Within DFT (r2SCAN), Zr2ZnAgIn2 [P-6m2, no. 187] (remark: doubtful: the cell and its end members may not have kept one structure) is found to have a ZrAgIn–ZrZnIn mixing energy (P63/mmc endmembers as reference) of 5.100 meV per atom.